LAK predicts that orthorhombic K2SrIn7 (space group Cmcm, orthorhombic) (crystal structure from r²SCAN, cell edges a, b, c in order of increasing length) has a ρ₀λ product along a (constant mean free path approximation) of 34.0 ×10⁻¹⁶ Ω m², a ρ₀λ product along b (constant mean free path approximation) of 48.1 ×10⁻¹⁶ Ω m², a resistivity–mean free path product for transport along c, constant-λ approximation of 52.1 ×10⁻¹⁶ Ω m² and a ρ·λ (constant-MFP model, with ρ taken as 3/Tr σ) of 43.2 ×10⁻¹⁶ Ω m².
PBEsol gives tetragonal Nb5Pd4As4 (space group I4/m, tetragonal) (r2SCAN lattice parameters and atomic positions) a ρ₀λ product along a (constant mean free path approximation) of 27.7 ×10⁻¹⁶ Ω m², a resistivity–mean free path product for transport along c, constant-λ approximation of 21.3 ×10⁻¹⁶ Ω m² and a ρ·λ (constant-MFP model, with ρ taken as 3/Tr σ) of 25.2 ×10⁻¹⁶ Ω m².
HSE06 gives CsCl-type LuAu (r2SCAN lattice parameters and atomic positions) a ρ₀λ product (constant mean free path approximation) of 10.8 ×10⁻¹⁶ Ω m².
r2SCAN+SOC predicts that cubic LiAg2Al (space group Fm-3m, cubic) (remark: not checked against measurements) has a ρ₀λ product (constant mean free path approximation) of 8.82 ×10⁻¹⁶ Ω m².
r2SCAN gives monoclinic TaPt3 (space group P2_1/m, monoclinic) (crystal structure from r²SCAN, cell edges a, b, c in order of increasing length) a ρ·λ (constant-MFP model, with ρ taken as 3/Tr σ) of 27.9 ×10⁻¹⁶ Ω m².
HSE06 predicts that Chevrel phase LiMo6Se8 (r2SCAN lattice parameters and atomic positions) has a ρ₀λ product along a (constant mean free path approximation) of 42.0 ×10⁻¹⁶ Ω m², a resistivity–mean free path product for transport along c, constant-λ approximation of 59.9 ×10⁻¹⁶ Ω m² and a ρ·λ (constant-MFP model, with ρ taken as 3/Tr σ) of 46.6 ×10⁻¹⁶ Ω m².
PBEsol predicts that Ni2P (space group P-62m) (r2SCAN structure) has a ρ₀λ product along a (constant mean free path approximation) of 11.5 ×10⁻¹⁶ Ω m², a resistivity–mean free path product for transport along c, constant-λ approximation of 11.3 ×10⁻¹⁶ Ω m² and a ρ·λ (constant-MFP model, with ρ taken as 3/Tr σ) of 11.4 ×10⁻¹⁶ Ω m².
PBEsol gives tetragonal Ti2Rh (space group I4/mmm, tetragonal) (r2SCAN lattice parameters and atomic positions) a ρ₀λ product along a (constant mean free path approximation) of 12.7 ×10⁻¹⁶ Ω m², a resistivity–mean free path product for transport along c, constant-λ approximation of 20.9 ×10⁻¹⁶ Ω m² and a ρ·λ (constant-MFP model, with ρ taken as 3/Tr σ) of 14.6 ×10⁻¹⁶ Ω m².
HSE06 predicts that L12 Zr3In (r2SCAN lattice parameters and atomic positions) has a ρ₀λ product (constant mean free path approximation) of 14.9 ×10⁻¹⁶ Ω m².
HSE06 gives tetragonal ScCu2Si2 (space group I4/mmm, tetragonal) (r2SCAN lattice parameters and atomic positions) a ρ₀λ product along a (constant mean free path approximation) of 18.3 ×10⁻¹⁶ Ω m², a resistivity–mean free path product for transport along c, constant-λ approximation of 18.8 ×10⁻¹⁶ Ω m² and a ρ·λ (constant-MFP model, with ρ taken as 3/Tr σ) of 18.5 ×10⁻¹⁶ Ω m².
r2SCAN gives hexagonal Ta3AlC2 (space group P6_3/mmc, hexagonal) (remark: not checked against measurements) a ρ₀λ product along a (constant mean free path approximation) of 72.3 ×10⁻¹⁶ Ω m², a resistivity–mean free path product for transport along c, constant-λ approximation of 94.6 ×10⁻¹⁶ Ω m² and a product of bulk resistivity and electron mean free path, averaged over current directions, with constant mean free path of 78.5 ×10⁻¹⁶ Ω m².
r2SCAN predicts that tetragonal LaPd2Ga2 (space group P4/nmm, tetragonal) (r2SCAN lattice parameters and atomic positions) (remark: a lower, magnetic state may exist) has a ρ₀λ product along a (constant mean free path approximation) of 9.88 ×10⁻¹⁶ Ω m², a resistivity–mean free path product for transport along c, constant-λ approximation of 32.6 ×10⁻¹⁶ Ω m² and a ρ·λ (constant-MFP model, with ρ taken as 3/Tr σ) of 12.9 ×10⁻¹⁶ Ω m².
HSE06 gives orthorhombic Li2Tl (space group Cmcm, orthorhombic) (r²SCAN meta-GGA geometry, axes labelled b, c, a from longest to shortest) a ρ₀λ product along a (constant mean free path approximation) of 15.1 ×10⁻¹⁶ Ω m², a ρ₀λ product along b (constant mean free path approximation) of 20.0 ×10⁻¹⁶ Ω m², a resistivity–mean free path product for transport along c, constant-λ approximation of 11.3 ×10⁻¹⁶ Ω m² and a ρ·λ (constant-MFP model, with ρ taken as 3/Tr σ) of 14.7 ×10⁻¹⁶ Ω m².
TASK gives cubic Laves phase Al2La (space group Fd-3m, cubic) (remark: not checked against measurements) a ρ₀λ product (constant mean free path approximation) of 17.8 ×10⁻¹⁶ Ω m².
HSE06 gives LaRh3Si2 (space group Imma) (r2SCAN structure, axes c < a < b) a ρ₀λ product along a (constant mean free path approximation) of 28.9 ×10⁻¹⁶ Ω m², a ρ₀λ product along b (constant mean free path approximation) of 47.1 ×10⁻¹⁶ Ω m², a resistivity–mean free path product for transport along c, constant-λ approximation of 62.3 ×10⁻¹⁶ Ω m² and a ρ·λ (constant-MFP model, with ρ taken as 3/Tr σ) of 41.7 ×10⁻¹⁶ Ω m².
HSE06 gives KHg (space group P-1) (r2SCAN structure, axes a < b < c) a ρ·λ (constant-MFP model, with ρ taken as 3/Tr σ) of 41.0 ×10⁻¹⁶ Ω m².
r2SCAN+SOC gives hexagonal LiZnGe (space group P-6m2, hexagonal) (r2SCAN lattice parameters and atomic positions) a ρ₀λ product along a (constant mean free path approximation) of 20.2 ×10⁻¹⁶ Ω m², a resistivity–mean free path product for transport along c, constant-λ approximation of 52.2 ×10⁻¹⁶ Ω m² and a ρ·λ (constant-MFP model, with ρ taken as 3/Tr σ) of 25.4 ×10⁻¹⁶ Ω m².
HSE06 gives hexagonal ScBe5 (space group P6/mmm, hexagonal) (r2SCAN lattice parameters and atomic positions) a ρ₀λ product along a (constant mean free path approximation) of 11.9 ×10⁻¹⁶ Ω m², a resistivity–mean free path product for transport along c, constant-λ approximation of 11.6 ×10⁻¹⁶ Ω m² and a ρ·λ (constant-MFP model, with ρ taken as 3/Tr σ) of 11.8 ×10⁻¹⁶ Ω m².
r2SCAN+SOC predicts that tetragonal LaRhGe3 (space group I4mm, tetragonal) (r2SCAN lattice parameters and atomic positions) has a ρ₀λ product along a (constant mean free path approximation) of 21.0 ×10⁻¹⁶ Ω m², a resistivity–mean free path product for transport along c, constant-λ approximation of 17.7 ×10⁻¹⁶ Ω m² and a ρ·λ (constant-MFP model, with ρ taken as 3/Tr σ) of 19.8 ×10⁻¹⁶ Ω m².
r2SCAN+SOC predicts that tetragonal YAu2 (space group I4/mmm, tetragonal) (r2SCAN lattice parameters and atomic positions) has a ρ₀λ product along a (constant mean free path approximation) of 17.2 ×10⁻¹⁶ Ω m², a resistivity–mean free path product for transport along c, constant-λ approximation of 14.6 ×10⁻¹⁶ Ω m² and a ρ·λ (constant-MFP model, with ρ taken as 3/Tr σ) of 16.3 ×10⁻¹⁶ Ω m².
r2SCAN+SOC predicts that L21 Cu2ZrAl (r2SCAN lattice parameters and atomic positions) has a ρ₀λ product (constant mean free path approximation) of 12.3 ×10⁻¹⁶ Ω m².
LAK predicts that tetragonal HfAu (space group P4/nmm, tetragonal) (r2SCAN lattice parameters and atomic positions) has a ρ₀λ product along a (constant mean free path approximation) of 12.3 ×10⁻¹⁶ Ω m², a resistivity–mean free path product for transport along c, constant-λ approximation of 23.7 ×10⁻¹⁶ Ω m² and a ρ·λ (constant-MFP model, with ρ taken as 3/Tr σ) of 14.7 ×10⁻¹⁶ Ω m².
LAK predicts that CrB-type nickel monoboride (remark: not checked against measurements) has a ρ₀λ product along a (constant mean free path approximation) of 14.3 ×10⁻¹⁶ Ω m², a ρ₀λ product along b (constant mean free path approximation) of 11.1 ×10⁻¹⁶ Ω m², a resistivity–mean free path product for transport along c, constant-λ approximation of 8.78 ×10⁻¹⁶ Ω m² and a product of bulk resistivity and electron mean free path, averaged over current directions, with constant mean free path of 10.9 ×10⁻¹⁶ Ω m².
LAK gives tetragonal LaRuSi (space group P4/nmm, tetragonal) (r2SCAN lattice parameters and atomic positions) a ρ₀λ product along a (constant mean free path approximation) of 17.6 ×10⁻¹⁶ Ω m², a resistivity–mean free path product for transport along c, constant-λ approximation of 12.6 ×10⁻¹⁶ Ω m² and a ρ·λ (constant-MFP model, with ρ taken as 3/Tr σ) of 15.5 ×10⁻¹⁶ Ω m².
PBEsol predicts that hexagonal ZrCuGa (space group P6_3/mmc, hexagonal) (remark: not checked against measurements; the lattice has imaginary phonons at 295 K in one or more functionals) has a ρ₀λ product along a (constant mean free path approximation) of 12.1 ×10⁻¹⁶ Ω m², a resistivity–mean free path product for transport along c, constant-λ approximation of 7.62 ×10⁻¹⁶ Ω m² and a product of bulk resistivity and electron mean free path, averaged over current directions, with constant mean free path of 10.1 ×10⁻¹⁶ Ω m².
LAK gives hexagonal nickel antimonide (r2SCAN lattice parameters and atomic positions) a ρ₀λ product along a (constant mean free path approximation) of 10.4 ×10⁻¹⁶ Ω m², a resistivity–mean free path product for transport along c, constant-λ approximation of 10.8 ×10⁻¹⁶ Ω m² and a ρ·λ (constant-MFP model, with ρ taken as 3/Tr σ) of 10.5 ×10⁻¹⁶ Ω m².
r2SCAN+SOC predicts that orthorhombic Hf5Rh2In4 (space group Pbam, orthorhombic) (structure optimized with r2SCAN, axes chosen so that b > a > c) has a ρ₀λ product along a (constant mean free path approximation) of 81.2 ×10⁻¹⁶ Ω m², a ρ₀λ product along b (constant mean free path approximation) of 225 ×10⁻¹⁶ Ω m², a resistivity–mean free path product for transport along c, constant-λ approximation of 15.1 ×10⁻¹⁶ Ω m² and a ρ·λ (constant-MFP model, with ρ taken as 3/Tr σ) of 36.1 ×10⁻¹⁶ Ω m².
r2SCAN+SOC predicts that tetragonal TaMo2B2 (space group P4/mbm, tetragonal) (r2SCAN lattice parameters and atomic positions) has a ρ₀λ product along a (constant mean free path approximation) of 11.0 ×10⁻¹⁶ Ω m², a resistivity–mean free path product for transport along c, constant-λ approximation of 14.2 ×10⁻¹⁶ Ω m² and a ρ·λ (constant-MFP model, with ρ taken as 3/Tr σ) of 11.9 ×10⁻¹⁶ Ω m².
HSE06 predicts that orthorhombic Sr3Rh8B6 (space group Fmmm, orthorhombic) (crystal structure from r²SCAN, cell edges a, b, c in order of increasing length) has a ρ₀λ product along a (constant mean free path approximation) of 23.2 ×10⁻¹⁶ Ω m², a ρ₀λ product along b (constant mean free path approximation) of 26.2 ×10⁻¹⁶ Ω m², a resistivity–mean free path product for transport along c, constant-λ approximation of 29.3 ×10⁻¹⁶ Ω m² and a ρ·λ (constant-MFP model, with ρ taken as 3/Tr σ) of 26.0 ×10⁻¹⁶ Ω m².
PBEsol gives rhombohedral Ca2Pd3Ge (space group R-3m, rhombohedral) (remark: not checked against measurements) a ρ₀λ product along a (constant mean free path approximation) of 26.1 ×10⁻¹⁶ Ω m², a resistivity–mean free path product for transport along c, constant-λ approximation of 12.2 ×10⁻¹⁶ Ω m² and a product of bulk resistivity and electron mean free path, averaged over current directions, with constant mean free path of 18.9 ×10⁻¹⁶ Ω m².
HSE06 gives rhombohedral Ag3BO3 (silver orthoborate) (space group R32, rhombohedral) (r2SCAN lattice parameters and atomic positions) (remark: its Fermi surface is small, so slight doping could change this greatly; the lattice has imaginary phonons at 295 K in one or more functionals) a ρ₀λ product along a (constant mean free path approximation) of 1110 ×10⁻¹⁶ Ω m², a resistivity–mean free path product for transport along c, constant-λ approximation of 1510 ×10⁻¹⁶ Ω m² and a ρ·λ (constant-MFP model, with ρ taken as 3/Tr σ) of 1220 ×10⁻¹⁶ Ω m².
HSE06 predicts that Mo2As3 (space group C2/m) (r2SCAN structure, axes b < c < a) has a ρ·λ (constant-MFP model, with ρ taken as 3/Tr σ) of 44.1 ×10⁻¹⁶ Ω m².